DFT results

crystal & case & theory & remark & result \\
\hline
clean α-Al$_2$O$_3$(0001) & N atom (bonded to 3 H, and to Al of the surface) of intact adsorbed NH3, θ = 0.73 nm⁻² & HSE06 ΔSCF on r2SCAN+rVV10 geometries & - & core-level N 1s binding energy (from the vacuum level of the adsorbate-free surface, calibrated to one measured line) 407.39 eV \\
amorphous SiO$_2$ bearing 4.1 OH groups per square nanometer & N atom (in C12H34N4Zr; bonded to H, 2 C and Zr) of reacted Zr(NEtMe)4 (turned into C12H34N4Zr (with H2 from the slab, on O)), θ = 0.69 nm⁻² & PBEsol ΔSCF on r2SCAN+rVV10 geometries & its lab check passed, but had no case like this; one small patch, and a learned potential made the glass; the surface is metastable, as it has a lower form; other products may be lower & core-level N 1s binding energy (from the vacuum level of the adsorbate-free surface, calibrated to one measured line) 406.03 eV \\
NH$_2$/NH-terminated β-Si$_3$N$_4$(0001) with 6.0 NH$_2$ nm⁻² and 6.0 NH nm⁻² & surface N atom (bonded to 2 H and Si, and to Ru of the adsorbate; donating an H bond to N; 0.1 Å above the adsorbate-free surface's top heavy atom) beside the adsorbed product of the step Ru(chd)(CO)3 → Ru(chd)(CO)2* + CO (chd = 1,3-cyclohexadiene), θ = 0.67 nm⁻² & PBEsol ΔSCF on r2SCAN+rVV10 geometries & its lab check passed, but had no case like this; the product may have lower forms & core-level N 1s binding energy (from the vacuum level of the adsorbate-free surface, calibrated to one measured line) 402.53 eV; core-level N 1s binding-energy shift (relative to the substrate's own line) 1.98 eV \\
clean AlN(10-10) surface & surface N atom (bonded to 3 Al, and to B of the adsorbate; level with the adsorbate-free surface's top heavy atom) beside reacted BCl3 (split into BCl2 (on Al and N) and Cl (on Al)), θ = 1.08 nm⁻² & PBEsol ΔSCF on r2SCAN+rVV10 geometries & its lab check passed, but had no case like this; other products may be lower & core-level N 1s binding energy (from the vacuum level of the adsorbate-free surface, calibrated to one measured line) 403.03 eV; core-level N 1s binding-energy shift (relative to the substrate's own line) 1.68 eV \\
uncovered (0001) face of ruthenium & N atom (bonded to 2 C and Ta; one of 2 alike) of intact adsorbed Ta(NMe2)5, θ = 0.99 nm⁻² & PBEsol ΔSCF on r2SCAN+rVV10 geometries & its lab check passed, but had no case like this; at best metastable, as a reacted form is lower; the hole is probably overscreened in this small cell; a charge-transfer final state, so the main line may lie higher & core-level N 1s binding energy (from the Fermi level, calibrated to one measured line) 397.99 eV \\
clean amorphous InGaZnO$_4$ surface & N atom (bonded to 2 C and Sn, and to Ga of the surface) of intact adsorbed Sn(NMe2)4, θ = 0.86 nm⁻² & r2SCAN ΔSCF on r2SCAN+rVV10 geometries & its lab check passed, but had no case like this; one small patch, and a learned potential made the glass & core-level N 1s binding energy (from the vacuum level of the adsorbate-free surface, calibrated to one measured line) 404.27 eV \\
adsorbate-free (111) surface of CoSi$_2$ with Si/Co/Si as its top three atomic layers & N atom (in C8H21N2Si; bonded to H, C and Si, and to Si of the surface) of reacted SiH2(NHtBu)2 (split into C8H21N2Si (on Co and Si) and H (on Co and Si)), θ = 0.91 nm⁻² & RPBE ΔSCF on r2SCAN+rVV10 geometries & its lab check passed, but had no case like this; other products may be lower & core-level N 1s binding energy (from the Fermi level, calibrated to one measured line) 398.86 eV \\
amorphous SiO2 between TaN(001) electrodes with 4.0 more O per nm² & N atom (bonded to 5 Ta at 2.14 to 2.30 Å; in the electrode's outer plane) in a stack & LAK ΔSCF on r2SCAN geometries & atoms' shifts narrowly missed their lab check; one small model of the interface & core-level N 1s binding energy (from the Fermi level, calibrated to one measured line) 397.37 eV; core-level N 1s binding-energy shift (relative to the mean line inside the electrode) -0.62 eV \\